At the PBEsol on r²SCAN+rVV10 geometries level, a free-standing Hf0.5Zr0.5O2 slab (parent phase: tetragonal P42/nmc, orientation: (101), cation layers: 6) (indexed on a 3.6 × 3.6 × 5.2 Å cell, Hf and Zr in alternate planes, 1×2 cell, bare, doped with 2 La for Hf and 1 O vacancy per 90 Å² cell, dopants in the second cation layer at the face with the lower vacuum level before doping) (remark: the same calculation in r2SCAN+rVV10 missed its lab check; the doped film is only metastable with the dopants in the middle) shows an energy of segregation from the slab's innermost layers (negative when energetically favourable) of -0.562 eV per La. At the r²SCAN on HSE06 geometries level, Ir on the Si site (Ir_Si) in 4H-carborundum in P6_3mc (4H polytype, charge -1, spin 1, on the hexagonal site of Si, about Cs symmetry, nucleus: C with 4 Si at 1.88 to 1.90 Å, 4.75 Å from the atom with the most spin) (remark: the ground state is unsure) shows an atomic spin population (Voronoi partitioning) of 0.022 electrons. At the r²SCAN on r²SCAN+rVV10 geometries level, a C atom (in C4H10AlO; bonded to 3 H and C; one of 2 alike) of the adsorbed product of the step N-H* + AlMe2(OiPr) → N-AlMe(OiPr)* + CH4 on TiN(111), with a full layer of NH in the places of the next N (coverage 1.08 per nm²) (remark: an idealized termination; the product may have lower forms) shows a Bader charge on C in the ground state of 0.03 e and an initial-state ΔBE(C 1s) range across like atoms (max − min) of 0.12 eV. According to DD-PBE0 on HSE06 geometries, La on Zr's site next to W on Hf's site in HfZrO4 in Pc (polar orthorhombic phase, Hf and Zr in alternate (001) planes, charge -3, spin 1, about C1 symmetry, nucleus: O with 2 Zr at 2.00 to 2.10 Å and 1 W at 2.07 Å, 2.07 Å from the atom with the most spin) (remark: the sign means little, as η is near 1) has a CQ(¹⁷O) of 1.83 MHz. According to HSE06 hybrid DFT, Ge on the Hf site (Ge_Hf) in zircon-type hafnium(IV) silicate (charge +1, spin 1/2, about C1 symmetry, nucleus: Si with 4 O at 1.57 to 1.67 Å, 1.67 Å from the atom with the most spin) (remark: the isotropic part lacks core polarization) has a smallest-magnitude principal value of the ²⁹Si hyperfine tensor of 25.7 MHz, a ²⁹Si hyperfine parameter A2 (principal values ordered by magnitude) of 27.4 MHz and a silicon-29 hyperfine interaction along the principal axis of strongest coupling of 28.3 MHz. At the optB86b-vdW on r²SCAN geometries level, a Mn interstitial (Mn_i) in Ti2CN in I4_1/amd (chemically ordered alloy) (remark: not checked against measurements) shows a Mn defect formation energy (reference: elemental bulk Mn) of 6.24 eV. According to RPBE//r²SCAN+rVV10, the removal of one surface atom as AuO(g) on Au(111) surface carrying 6.9 adsorbed oxygen atoms per nm², with no termination before adsorption (0.87 nm² supercell) (remark: not checked against measurements; a rebuilt layer, which a real surface needn't reach; an upper bound) has an energy cost of removal at the easiest site found, with any ligands abstracted from the surface of 2.99 eV. According to r²SCAN+rVV10, Hf0.5Zr0.5O2 + 6.25 at.% Ca (cation basis), orthorhombic Pbca, antipolar, with 3.12% of O sites empty to balance the dopant charge (lattice-matched to the polar phase's (001) plane under 0% biaxial strain, own minimum-energy orientation, cation disorder from a single Hf15Zr15Ca2O62 SQS) has an effective coordination number of Ca of 5.8, a mean bond length around Ca of 2.315 angstrom, an effective coordination number of Hf of 6.6, a mean bond length around Hf of 2.126 angstrom, an effective coordination number of Zr of 6.6 and a mean bond length around Zr of 2.147 angstrom.